HSE06 ΔSCF on r2SCAN+rVV10 geometries run on (0001)-oriented β-Si3N4 with surface concentrations of 6.0 × 10¹⁴ NH2/cm² and 6.0 × 10¹⁴ NH/cm², S atom (bonded to N and Si of the surface; accepting an H bond from N) of reacted atomic S (turned into H2NS (with NH2 from the slab, on Si)), adsorption density 0.67 nm⁻² (remark: not checked against measurements; other products may be lower) finished: shift in S 2p3/2 core ionisation energy relative to sulfur attached to 2 H in H2S gas = -3.36 eV
r2SCAN ΔSCF on r2SCAN+rVV10 geometries run on Ir(111), with a quarter layer of O in fcc hollows (2×2), S atom (bonded to 2 H, and to Ir of the surface) of intact adsorbed H2S, coverage 0.98 per nm² (remark: not checked against measurements) finished: S 2p3/2 BE shift from S with 2 bonded H neighbors in H2S vapor (WF of the adsorbate-free surface added) = -0.66 eV, S 2p3/2 BE shift due to initial-state effects, relative to S with bonds to 2 H in H2S vapor, with the adsorbate-free surface's WF added = 2.70 eV, final-state (FS) term of the S 2p3/2 CLS (ref. S bound to 2 H in H2S gas, adsorbate-free surface WF added) = -3.36 eV
r2SCAN ΔSCF on r2SCAN+rVV10 geometries run on uncovered (110) face of tungsten, S atom (in CH3O2S; bonded to 2 O and C, and to W of the surface) of reacted MeSO3H (split into CH3O2S (on W) and OH (on W)), adsorption density 0.88 nm⁻² (remark: not checked against measurements; other products may be lower) finished: core-level S 2p3/2 binding-energy shift (relative to S bonded to 3 O and C in gaseous MeSO3H, after adding the adsorbate-free surface's work function) = -3.50 eV, initial-state part of the S 2p3/2 shift (relative to S bonded to 3 O and C in gaseous MeSO3H, after adding the adsorbate-free surface's work function) = -0.11 eV, final-state (screening) part of the S 2p3/2 shift (relative to S bonded to 3 O and C in gaseous MeSO3H, after adding the adsorbate-free surface's work function) = -3.39 eV
PBEsol ΔSCF on r2SCAN+rVV10 geometries run on OH-terminated m-ZrO2(-111) (4.5 bridging OH nm⁻²), S atom (in C4H9S; bonded to C, and to Zr of the surface; accepting an H bond from O) of reacted BuSH (split into C4H9S (on Zr) and H (on O)), adsorption density 0.75 nm⁻² (remark: not checked against measurements; other products may be lower) finished: core-level S 2p3/2 binding-energy shift (relative to S bonded to H and C in gaseous BuSH) = -3.09 eV
RPBE ΔSCF on r2SCAN+rVV10 geometries run on uncovered (111) face of rhodium, S atom (bonded to 3 Rh of the surface) of reacted H2S (split into S (on Rh) and 2 × H (on Rh)), adsorption density 1.01 nm⁻² (remark: not checked against measurements; other products may be lower) finished: S 2p3/2 BE shift from S with 2 bonded H neighbors in H2S vapor (WF of the adsorbate-free surface added) = -3.49 eV
PBEsol ΔSCF on r2SCAN+rVV10 geometries run on uncovered (111) face of copper, S atom (bonded to 2 O, and to Cu of the surface) of intact adsorbed SO2, adsorption density 1.14 nm⁻² (remark: not checked against measurements) finished: S 2p3/2 BE shift from S with 2 bonded O neighbors in SO2 vapor (WF of the adsorbate-free surface added) = -5.56 eV
r2SCAN ΔSCF on r2SCAN+rVV10 geometries run on uncovered (111) face of CoSi2 with a terminal silicon–cobalt–silicon trilayer, S atom (bonded to H and C, and to Co of the surface) of intact adsorbed MeSH, adsorption density 0.91 nm⁻² (remark: not checked against measurements) finished: core-level S 2p3/2 binding-energy shift (relative to S bonded to H and C in gaseous MeSH, after adding the adsorbate-free surface's work function) = -0.49 eV, initial-state part of the S 2p3/2 shift (relative to S bonded to H and C in gaseous MeSH, after adding the adsorbate-free surface's work function) = 2.74 eV, final-state (screening) part of the S 2p3/2 shift (relative to S bonded to H and C in gaseous MeSH, after adding the adsorbate-free surface's work function) = -3.23 eV
PBEsol ΔSCF on r2SCAN+rVV10 geometries run on bare bixbyite In2O3(111), S atom (in C2H5S; bonded to C, and to 2 In of the surface) of reacted EtSH (split into C2H5S (on In) and H (on O)), coverage 0.56 per nm² (remark: not checked against measurements; other products may be lower) finished: S 2p3/2 binding energy shift vs. S bound to H and C in gaseous EtSH = -2.05 eV
PBEsol ΔSCF on r2SCAN+rVV10 geometries run on OH-terminated m-HfO2(-111) (terminal OH: 2.3 nm⁻², bridging OH: 2.3 nm⁻²), S atom (bonded to 3 O and C) of intact adsorbed MeSO3H, adsorption density 0.76 nm⁻² (remark: not checked against measurements; at best metastable, as a reacted form is lower) finished: shift in sulfur 2p3/2 binding energy from that of sulfur bonded to 3 O and C in methanesulphonic acid vapour = 0.14 eV
RPBE ΔSCF on r2SCAN+rVV10 geometries run on uncovered (0001) face of ruthenium, S atom (bonded to 4 F, and to 2 Ru of the surface) of intact adsorbed SF4, adsorption density 0.99 nm⁻² (remark: not checked against measurements; at best metastable, as a reacted form is lower) finished: S 2p3/2 BE shift from S with 4 bonded F neighbors in SF4 vapor (WF of the adsorbate-free surface added) = -5.86 eV
PBEsol ΔSCF on r2SCAN+rVV10 geometries run on α-cristobalite SiO2(101) with 4.9 single silanols per nm², S atom (in Cl2HHfS; bonded to H and Hf; accepting an H bond from O) of the adsorbed product of the step O-HfCl3* + H2S → O-HfCl2(SH)* + HCl (earlier: HfCl4 binds at O-H and loses Cl as HCl), coverage 0.61 per nm² (remark: not checked against measurements; the product may have lower forms) finished: shift in S 2p3/2 core ionisation energy relative to sulfur attached to 2 H in H2S gas = -2.21 eV
r2SCAN ΔSCF on r2SCAN+rVV10 geometries run on uncovered (0001) face of cobalt, S atom (bonded to H and C, and to 2 Co of the surface) of intact adsorbed EtSH, adsorption density 1.19 nm⁻² (remark: not checked against measurements; at best metastable, as a reacted form is lower) finished: core-level S 2p3/2 binding-energy shift (relative to S bonded to H and C in gaseous EtSH, after adding the adsorbate-free surface's work function) = -0.29 eV, initial-state part of the S 2p3/2 shift (relative to S bonded to H and C in gaseous EtSH, after adding the adsorbate-free surface's work function) = 3.02 eV, final-state (screening) part of the S 2p3/2 shift (relative to S bonded to H and C in gaseous EtSH, after adding the adsorbate-free surface's work function) = -3.31 eV
PBEsol ΔSCF on r2SCAN+rVV10 geometries run on bare GaAs(110) surface, S atom (bonded to H and C, and to Ga of the surface) of intact adsorbed EtSH, adsorption density 0.74 nm⁻² (remark: not checked against measurements) finished: S 2p3/2 binding energy shift vs. S bound to H and C in gaseous EtSH = -0.72 eV
r2SCAN ΔSCF on r2SCAN+rVV10 geometries run on adsorbate-free Ge(100) with buckled Ge-Ge dimers in a p(2×2) arrangement, S atom (bonded to H and C, and to Ge of the surface) of intact adsorbed EtSH, adsorption density 0.78 nm⁻² (remark: not checked against measurements; less sure, as electrons probably drifted into a level that the hole pulls down) finished: S 2p3/2 binding energy shift vs. S bound to H and C in gaseous EtSH = -0.29 eV, final-state (screening) part of the S 2p3/2 shift (relative to S bonded to H and C in gaseous EtSH) = -2.79 eV
r2SCAN ΔSCF on r2SCAN+rVV10 geometries run on Si0.5Ge0.5(100)-(2×1) with the dangling bond of every dimer atom saturated by one H, S atom (in ClOS; bonded to O and Cl) of reacted SOCl2 (split into ClOS (on Si) and Cl (on Ge)), adsorption density 0.82 nm⁻² (remark: not checked against measurements; one random arrangement of the alloy; other products may be lower; less sure, as electrons probably drifted into a level that the hole pulls down) finished: S 2p3/2 core-electron binding energy shift (ΔCEBE) from S attached to O and 2 Cl in gaseous SOCl2 = -5.19 eV, final-state (screening) part of the S 2p3/2 shift (relative to S bonded to O and 2 Cl in gaseous SOCl2) = -2.18 eV
PBEsol ΔSCF on r2SCAN+rVV10 geometries run on clean C54-TiSi2(001), S atom (bonded to H and C, and to Ti of the surface) of intact adsorbed BuSH, adsorption density 0.64 nm⁻² (remark: not checked against measurements; the thin slab distorts; the surface is metastable, as it has a lower form) finished: core-level S 2p3/2 binding-energy shift (relative to S bonded to H and C in gaseous BuSH, after adding the adsorbate-free surface's work function) = -1.34 eV